## amorphous In-Ga-Zn-O (In:Ga:Zn = 4:1:1), Ga atom (bonded to 4 O; 3.21 Å from the defect) at an O vacancy (charge 0; the missing O was bonded to 2 In, 1 Ga and 1 Zn; nearest metals Zn at 1.7 Å, Ga at 2.0 Å, In at 2.4 Å, In at 2.6 Å and Ga at 3.2 Å)
r2SCAN results
remark: not checked against measurements; a learned potential made the glass; with the core hole its sign may differ
initial-state gallium 1s core-electron binding energy minus its mean value in the film without defects: 0.27 eV
initial-state Ga 1s core-level binding energy shift relative to the same atom in the defect-free structure: 0.24 eV

## subsurface interstitial O under the stepped Rh(211) surface, the most weakly bound atom of an adsorbed layer of 5.6 O atoms/nm² (4 per cell), with the others left on the surface, most stable site up to 2.15 Å deep
rev-vdW-DF2 results
largest O-induced displacement of a host atom (all O atoms in the cell combined): 0.73 Å
substrate deformation energy per supercell caused by all its O atoms: 2.09 eV